Calculated properties

* ThTlNaCl6 [P-31c]: r2SCAN shifted to the HSE06 gap+SOC lowest photon energy with direct absorption coefficient α_dir ≥ 1 μm⁻¹ 5.47 eV, computed excess of the optical onset over the energy gap 0.39 eV, lowest photon energy with direct absorption coefficient α_dir ≥ 10 μm⁻¹ 5.72 eV, direct absorption coefficient at 589 nm 0.00 per μm, ideal solar conversion efficiency of a 0.5 micron thick PV cell without phonon-assisted absorption 0.0 %
* Nb2SmK3O8 [P-3m1]: r2SCAN shifted to the HSE06 gap (remark: 4f levels left out) lowest photon energy with direct absorption coefficient α_dir ≥ 1 μm⁻¹ 5.95 eV, computed excess of the optical onset over the energy gap 0.07 eV, lowest photon energy with direct absorption coefficient α_dir ≥ 10 μm⁻¹ 6.35 eV, direct absorption coefficient at 589 nm 0.00 per μm, ideal solar conversion efficiency of a 0.5 micron thick PV cell without phonon-assisted absorption 0.0 %
* strontium pyroborate [P-1]: r2SCAN shifted to the HSE06 gap lowest photon energy with direct absorption coefficient α_dir ≥ 1 μm⁻¹ 6.32 eV, computed excess of the optical onset over the energy gap 0.54 eV, lowest photon energy with direct absorption coefficient α_dir ≥ 10 μm⁻¹ 7.54 eV, direct absorption coefficient at 589 nm 0.00 per μm, ideal solar conversion efficiency of a 0.5 micron thick PV cell without phonon-assisted absorption 0.0 %
* C14H24O2 [P21]: r2SCAN+rVV10 shifted to the HSE06 gap lowest photon energy with direct absorption coefficient α_dir ≥ 1 μm⁻¹ 5.58 eV, computed excess of the optical onset over the energy gap 0.05 eV, lowest photon energy with direct absorption coefficient α_dir ≥ 10 μm⁻¹ 7.60 eV, direct absorption coefficient at 589 nm 0.00 per μm, ideal solar conversion efficiency of a 0.5 micron thick PV cell without phonon-assisted absorption 0.0 %
* C4H8CaO10P2 [P2/c]: r2SCAN+rVV10 shifted to the HSE06 gap lowest photon energy with direct absorption coefficient α_dir ≥ 1 μm⁻¹ 7.27 eV, computed excess of the optical onset over the energy gap 0.31 eV, lowest photon energy with direct absorption coefficient α_dir ≥ 10 μm⁻¹ 7.34 eV, direct absorption coefficient at 589 nm 0.00 per μm, ideal solar conversion efficiency of a 0.5 micron thick PV cell without phonon-assisted absorption 0.0 %
* NaRbSeO4 [P63]: r2SCAN shifted to the HSE06 gap lowest photon energy with direct absorption coefficient α_dir ≥ 1 μm⁻¹ 6.74 eV, computed excess of the optical onset over the energy gap 0.98 eV, lowest photon energy with direct absorption coefficient α_dir ≥ 10 μm⁻¹ 7.02 eV, direct absorption coefficient at 589 nm 0.00 per μm, ideal solar conversion efficiency of a 0.5 micron thick PV cell without phonon-assisted absorption 0.0 %
* Rb2HgPaCl6 [R3]: r2SCAN+rVV10 shifted to the HSE06 gap lowest photon energy with direct absorption coefficient α_dir ≥ 1 μm⁻¹ 4.81 eV, computed excess of the optical onset over the energy gap 1.36 eV, lowest photon energy with direct absorption coefficient α_dir ≥ 10 μm⁻¹ 5.28 eV, direct absorption coefficient at 589 nm 0.00 per μm, ideal solar conversion efficiency of a 0.5 micron thick PV cell without phonon-assisted absorption 0.1 %
* C7H4N2O2Se [P21]: r2SCAN+rVV10 shifted to the HSE06 gap lowest photon energy with direct absorption coefficient α_dir ≥ 1 μm⁻¹ 2.80 eV, computed excess of the optical onset over the energy gap 0.11 eV, lowest photon energy with direct absorption coefficient α_dir ≥ 10 μm⁻¹ 2.81 eV, direct absorption coefficient at 589 nm 0.00 per μm, ideal solar conversion efficiency of a 0.5 micron thick PV cell without phonon-assisted absorption 6.0 %
* ZrLa2CaO6 [R-3]: r2SCAN shifted to the HSE06 gap lowest photon energy with direct absorption coefficient α_dir ≥ 1 μm⁻¹ 6.09 eV, computed excess of the optical onset over the energy gap 0.18 eV, lowest photon energy with direct absorption coefficient α_dir ≥ 10 μm⁻¹ 6.20 eV, direct absorption coefficient at 589 nm 0.00 per μm, ideal solar conversion efficiency of a 0.5 micron thick PV cell without phonon-assisted absorption 0.0 %
* InYCaCl6 [P-31c]: r2SCAN+rVV10 shifted to the HSE06 gap lowest photon energy with direct absorption coefficient α_dir ≥ 1 μm⁻¹ 4.66 eV, computed excess of the optical onset over the energy gap 0.24 eV, lowest photon energy with direct absorption coefficient α_dir ≥ 10 μm⁻¹ 4.76 eV, direct absorption coefficient at 589 nm 0.00 per μm, ideal solar conversion efficiency of a 0.5 micron thick PV cell without phonon-assisted absorption 0.0 %
* olivine NiMgSiO4: r2SCAN+U shifted to the HSE06 gap lowest photon energy with direct absorption coefficient α_dir ≥ 1 μm⁻¹ 5.68 eV, computed excess of the optical onset over the energy gap 0.35 eV, lowest photon energy with direct absorption coefficient α_dir ≥ 10 μm⁻¹ 6.15 eV, direct absorption coefficient at 589 nm 0.00 per μm, ideal solar conversion efficiency of a 0.5 micron thick PV cell without phonon-assisted absorption 0.0 %
* PmNa2RbI6 [R3]: r2SCAN+rVV10 shifted to the HSE06 gap (remark: 4f levels left out) lowest photon energy with direct absorption coefficient α_dir ≥ 1 μm⁻¹ 4.40 eV, computed excess of the optical onset over the energy gap 0.03 eV, lowest photon energy with direct absorption coefficient α_dir ≥ 10 μm⁻¹ 4.42 eV, direct absorption coefficient at 589 nm 0.00 per μm, ideal solar conversion efficiency of a 0.5 micron thick PV cell without phonon-assisted absorption 0.0 %
* ZnCsCl3 [C2/m]: r2SCAN+rVV10 shifted to the HSE06 gap lowest photon energy with direct absorption coefficient α_dir ≥ 1 μm⁻¹ 6.13 eV, computed excess of the optical onset over the energy gap 0.08 eV, lowest photon energy with direct absorption coefficient α_dir ≥ 10 μm⁻¹ 6.76 eV, direct absorption coefficient at 589 nm 0.00 per μm, ideal solar conversion efficiency of a 0.5 micron thick PV cell without phonon-assisted absorption 0.0 %
* TiLiCsF6 [Pbcn]: r2SCAN shifted to the HSE06 gap lowest photon energy with direct absorption coefficient α_dir ≥ 1 μm⁻¹ 7.18 eV, computed excess of the optical onset over the energy gap 0.04 eV, lowest photon energy with direct absorption coefficient α_dir ≥ 10 μm⁻¹ 7.49 eV, direct absorption coefficient at 589 nm 0.00 per μm, ideal solar conversion efficiency of a 0.5 micron thick PV cell without phonon-assisted absorption 0.0 %
* Tb(SO4)F·H2O [P21/c]: r2SCAN shifted to the HSE06 gap (remark: 4f levels left out) lowest photon energy with direct absorption coefficient α_dir ≥ 1 μm⁻¹ 8.18 eV, computed excess of the optical onset over the energy gap 0.12 eV, lowest photon energy with direct absorption coefficient α_dir ≥ 10 μm⁻¹ 8.48 eV, direct absorption coefficient at 589 nm 0.00 per μm, ideal solar conversion efficiency of a 0.5 micron thick PV cell without phonon-assisted absorption 0.0 %
* Ta2CaLiO6F [Imma]: r2SCAN shifted to the HSE06 gap lowest photon energy with direct absorption coefficient α_dir ≥ 1 μm⁻¹ 5.73 eV, computed excess of the optical onset over the energy gap 0.39 eV, lowest photon energy with direct absorption coefficient α_dir ≥ 10 μm⁻¹ 5.90 eV, direct absorption coefficient at 589 nm 0.00 per μm, ideal solar conversion efficiency of a 0.5 micron thick PV cell without phonon-assisted absorption 0.0 %
* AgK6Br5 [C2/m]: r2SCAN+rVV10 shifted to the HSE06 gap lowest photon energy with direct absorption coefficient α_dir ≥ 1 μm⁻¹ 3.38 eV, computed excess of the optical onset over the energy gap 0.06 eV, lowest photon energy with direct absorption coefficient α_dir ≥ 10 μm⁻¹ 3.42 eV, direct absorption coefficient at 589 nm 0.00 per μm, ideal solar conversion efficiency of a 0.5 micron thick PV cell without phonon-assisted absorption 1.8 %
* Nb2Ti2La2Ba3O15 [P-3m1]: r2SCAN shifted to the HSE06 gap lowest photon energy with direct absorption coefficient α_dir ≥ 1 μm⁻¹ 4.20 eV, computed excess of the optical onset over the energy gap 0.17 eV, lowest photon energy with direct absorption coefficient α_dir ≥ 10 μm⁻¹ 4.60 eV, direct absorption coefficient at 589 nm 0.00 per μm, ideal solar conversion efficiency of a 0.5 micron thick PV cell without phonon-assisted absorption 0.0 %
* C4H16Cl4N2O2Pd [P21/c]: r2SCAN+rVV10 shifted to the HSE06 gap lowest photon energy with direct absorption coefficient α_dir ≥ 1 μm⁻¹ 3.65 eV, computed excess of the optical onset over the energy gap 0.08 eV, lowest photon energy with direct absorption coefficient α_dir ≥ 10 μm⁻¹ 3.89 eV, direct absorption coefficient at 589 nm 0.00 per μm, ideal solar conversion efficiency of a 0.5 micron thick PV cell without phonon-assisted absorption 0.6 %
* C10H20I2N2O2Si2 [P21/c]: r2SCAN+rVV10 shifted to the HSE06 gap lowest photon energy with direct absorption coefficient α_dir ≥ 1 μm⁻¹ 4.40 eV, computed excess of the optical onset over the energy gap 0.01 eV, lowest photon energy with direct absorption coefficient α_dir ≥ 10 μm⁻¹ 4.89 eV, direct absorption coefficient at 589 nm 0.00 per μm, ideal solar conversion efficiency of a 0.5 micron thick PV cell without phonon-assisted absorption 0.0 %
* HoMn2O5 [Pbam]: r2SCAN+U shifted to the HSE06 gap (remark: 4f levels left out) lowest photon energy with direct absorption coefficient α_dir ≥ 1 μm⁻¹ 3.40 eV, computed excess of the optical onset over the energy gap 0.33 eV, lowest photon energy with direct absorption coefficient α_dir ≥ 10 μm⁻¹ 3.70 eV, direct absorption coefficient at 589 nm 0.00 per μm, ideal solar conversion efficiency of a 0.5 micron thick PV cell without phonon-assisted absorption 2.1 %
* lead chlorocarbonate [P4/mbm]: r2SCAN shifted to the HSE06 gap+SOC lowest photon energy with direct absorption coefficient α_dir ≥ 1 μm⁻¹ 3.97 eV, computed excess of the optical onset over the energy gap 0.16 eV, lowest photon energy with direct absorption coefficient α_dir ≥ 10 μm⁻¹ 4.32 eV, direct absorption coefficient at 589 nm 0.00 per μm, ideal solar conversion efficiency of a 0.5 micron thick PV cell without phonon-assisted absorption 0.1 %
* tetragonal LaOF [P4/nmm]: r2SCAN shifted to the HSE06 gap lowest photon energy with direct absorption coefficient α_dir ≥ 1 μm⁻¹ 6.64 eV, computed excess of the optical onset over the energy gap 0.27 eV, lowest photon energy with direct absorption coefficient α_dir ≥ 10 μm⁻¹ 6.78 eV, direct absorption coefficient at 589 nm 0.00 per μm, ideal solar conversion efficiency of a 0.5 micron thick PV cell without phonon-assisted absorption 0.0 %
* C10H12AgN3O6 [P-1]: r2SCAN+rVV10 shifted to the HSE06 gap lowest photon energy with direct absorption coefficient α_dir ≥ 1 μm⁻¹ 3.76 eV, computed excess of the optical onset over the energy gap 0.04 eV, lowest photon energy with direct absorption coefficient α_dir ≥ 10 μm⁻¹ 4.45 eV, direct absorption coefficient at 589 nm 0.00 per μm, ideal solar conversion efficiency of a 0.5 micron thick PV cell without phonon-assisted absorption 0.4 %